| Compound | Symmetry | Case | Method | Remark | Result |
|---|---|---|---|---|---|
| Nb-Pt-In compound NbPtIn | F-43m | - | DFT (LDA) | - | reciprocal of the direction-averaged inverse hole effective mass 0.169 m_0 |
| OsRuAs4 (osmium ruthenium arsenide) | P2/m | - | DFT-PBEsol | doubtful | reciprocal of the direction-averaged inverse hole effective mass 0.862 m_0 |
| Ba5Sb3P | Cmc21 | - | DFT-r2SCAN | - | reciprocal of the direction-averaged inverse hole effective mass 0.579 m_0; maximum phonon frequency at Γ (simulation cell) 251.3 cm-1; energy relative to the composition-weighted average of Ba5P4 and Ba5Sb4 in their Cmce forms 38.52 meV atom⁻¹ |
| AgZn2AlS4 (silver zinc aluminum sulfide) | I-42m | - | r2SCAN+D4 | - | reciprocal of the direction-averaged inverse hole effective mass 0.702 m_0 |
| BiBr2I4Na2Tl | P1 | - | vdW-DF-C09 | - | reciprocal of the direction-averaged inverse hole effective mass 1.032 m_0 |
| AlAs2GaO8 | I-4m2 | - | r2SCAN+D3(BJ) | - | reciprocal of the direction-averaged inverse hole effective mass 1.730 m_0; maximum phonon frequency at Γ (simulation cell) 952.5 cm-1 |
| AgAsNa2S4 | I-4 | - | DFT-r2SCAN | - | reciprocal of the direction-averaged inverse hole effective mass 1.242 m_0 |
| B5N4Sb | I-4 | - | DFT-r2SCAN | - | reciprocal of the direction-averaged inverse hole effective mass 0.839 m_0; G_VRH 187.7 GPa; E_VRH 439.3 GPa; elastic stiffness coefficient c11 474.4 GPa; elastic stiffness coefficient c12 31.31 GPa |
| Fr4AgBr3 | Cmmm | - | MS0 | doubtful | reciprocal of the direction-averaged inverse hole effective mass 1.750 m_0 |
| BaPdH6 (barium palladium hydride) | R-3m | - | DFT-r2SCAN | - | reciprocal of the direction-averaged inverse hole effective mass 0.534 m_0 |
| CaMgO6WZn | R3 | - | DFT-PBEsol | doubtful | reciprocal of the direction-averaged inverse hole effective mass 3.238 m_0 |
| Cs2Rb2AuBr3 (cesium rubidium gold bromide) | Cmmm | - | DFT-PBEsol | - | reciprocal of the direction-averaged inverse hole effective mass 1.700 m_0; G_VRH 5.85 GPa; E_VRH 15.15 GPa; maximum phonon frequency at Γ (simulation cell) 88.41 cm-1; energy relative to the composition-weighted average of Cs4AuBr3 and Rb4AuBr3 in their Cmmm forms 6.288 meV atom⁻¹; Poisson's ratio (Voigt–Reuss–Hill average) 0.296 |
| H2LaO2Y | P-4m2 | (1+1) SL | r2SCAN+D3(BJ) | - | reciprocal of the direction-averaged inverse hole effective mass 1.548 m_0 |
| Be2S3SeZn2 | C2 | - | r2SCAN+D3(BJ) | - | reciprocal of the direction-averaged inverse hole effective mass 0.437 m_0 |
| ScSb3Se4TeS | Pm | - | HSE06+D3(BJ) | - | reciprocal of the direction-averaged inverse hole effective mass 0.204 m_0; maximum phonon frequency at Γ (simulation cell) 264.9 cm-1; energy relative to the composition-weighted average of ScSb3Se4Te2 and ScSb3Se4S2 in their Pm forms 23.77 meV atom⁻¹ |
| GaSiO3 | P-31m | - | r2SCAN+D4 | - | reciprocal of the direction-averaged inverse hole effective mass 0.609 m_0 |
| SrCdO2 (strontium cadmium oxide) | Pnma | - | DFT-PBEsol | - | reciprocal of the direction-averaged inverse hole effective mass 1.425 m_0; G_VRH 48.35 GPa; E_VRH 125.5 GPa; Poisson's ratio (Voigt–Reuss–Hill average) 0.298; isotropic aggregate VP 5.091 km/s |
| Ga2AlB2N5 | R3m | - | TASK | - | reciprocal of the direction-averaged inverse hole effective mass 0.618 m_0 |
| Se3SnTeZn2 | Cm | - | DFT-HSE06 | - | reciprocal of the direction-averaged inverse hole effective mass 0.296 m_0; energy relative to the composition-weighted average of Zn2SnSe4 and Zn2SnTe4 in their P-42m forms 9.520 meV atom⁻¹ |
| NaAgC2 | P4/mmm | - | DFT-PBEsol | - | reciprocal of the direction-averaged inverse hole effective mass 0.877 m_0; G_VRH 20.73 GPa; E_VRH 53.42 GPa; elastic stiffness coefficient c11 40.21 GPa; elastic stiffness coefficient c12 13.91 GPa |
| YScGa2N4 (yttrium scandium gallium nitride) | C2/m | - | DFT-PBEsol | - | reciprocal of the direction-averaged inverse hole effective mass 0.552 m_0 |
| NaIn2GaBr4 (sodium indium gallium bromide) | P2/m | - | DFT-PBEsol | - | reciprocal of the direction-averaged inverse hole effective mass 0.235 m_0; G_VRH 7.71 GPa; E_VRH 20.67 GPa; Poisson's ratio (Voigt–Reuss–Hill average) 0.340; isotropic aggregate VP 2.713 km/s |
| ScGaAlN3 (scandium gallium aluminum nitride) | P-3m1 | - | DFT-PBEsol | - | reciprocal of the direction-averaged inverse hole effective mass 0.632 m_0; G_VRH 161.1 GPa; E_VRH 392.1 GPa; elastic stiffness coefficient c11 471.6 GPa; elastic stiffness coefficient c12 127.2 GPa |
| BrClCs2I2Mg | Immm | - | DFT-PBEsol | doubtful | reciprocal of the direction-averaged inverse hole effective mass 0.989 m_0 |
| MgSnN2 | I-42d | - | DFT-PBEsol | - | reciprocal of the direction-averaged inverse hole effective mass 0.350 m_0; G_VRH 58.93 GPa; E_VRH 153.2 GPa; elastic stiffness coefficient c11 165.9 GPa; elastic stiffness coefficient c12 102.6 GPa |
| AsNaS2 | R-3m | - | DFT-r2SCAN | doubtful | reciprocal of the direction-averaged inverse hole effective mass 0.879 m_0 |
| Al3As4GaIn2P2 | Cm | - | DFT-PBEsol | - | reciprocal of the direction-averaged inverse hole effective mass 0.158 m_0; G_VRH 36.38 GPa; E_VRH 92.88 GPa; maximum phonon frequency at Γ (simulation cell) 381.8 cm-1; energy relative to the composition-weighted average of InAl2As2P and InGa2As2P in their P3m1 forms -2.480 meV atom⁻¹; Poisson's ratio (Voigt–Reuss–Hill average) 0.277 |
| Li2ThBr6 (lithium thorium bromide) | P-31m | - | rVV10 | doubtful | reciprocal of the direction-averaged inverse hole effective mass 1.079 m_0 |
| Mg2CdZnSe4 (magnesium cadmium zinc selenide) | P3m1 | - | DFT-PBEsol | - | reciprocal of the direction-averaged inverse hole effective mass 0.388 m_0; G_VRH 16.16 GPa; E_VRH 43.90 GPa; elastic stiffness coefficient c11 73.98 GPa; elastic stiffness coefficient c12 42.07 GPa |
| GaBNP | P3m1 | -2.4% biaxial strain in the (0001) plane | LAK | - | reciprocal of the direction-averaged inverse hole effective mass 0.391 m_0; strain energy 19.53 meV atom⁻¹; mean in-plane stress σ∥ (positive = tensile) -10.76 GPa |
| BaO6TeW | P3 | - | DFT-r2SCAN | doubtful | reciprocal of the direction-averaged inverse hole effective mass 8.650 m_0 |
| BaCa5HfO8 | Immm | - | DFT-r2SCAN | doubtful | reciprocal of the direction-averaged inverse hole effective mass 1.033 m_0 |